HSE06 hybrid DFT run on Mo2 Pt1 Rh1 (Pmmm, #47) finished: formation energy = -0.28 eV per atom
optB88-vdW run on Fe1 Mn1 Pt1 (Imm2, #44) (remark: not the ground state; doubtful: it includes the strain energy of another functional's geometry) finished: formation energy = -0.01 eV per atom